compound & symmetry & system & theory & remark & normal Hall coefficient at 295 K (low field along a, negative for n-type conduction) [×10⁻¹⁰ m³/C] & low-field ordinary Hall coeff. (295 K, B ∥ c, n-type negative) [×10⁻¹⁰ m³/C] & ordinary R$_{H}$ at 295 K (low-field limit, directional average, negative if electron-like) [×10⁻¹⁰ m³/C] \\
\hline
D024 HfPd$_{3}$ & P6$_{3}$/mmc & structure optimized with r2SCAN & r2SCAN with spin–orbit coupling + Boltzmann transport with a constant relaxation time & the same calculation in r2SCAN missed its lab check on Hall coefficients for a constant mean free path; a component's sign depends on the scattering that is assumed & 7.09 & 30.9 & 15.0 \\
HfPtAl & P-62c & r2SCAN structure & r2SCAN with spin–orbit coupling + Boltzmann transport with a constant relaxation time & the same calculation in r2SCAN missed its lab check on Hall coefficients for a constant mean free path; so anisotropic that a polycrystal's value can lie far from the mean & -3.58 & 30.0 & 7.61 \\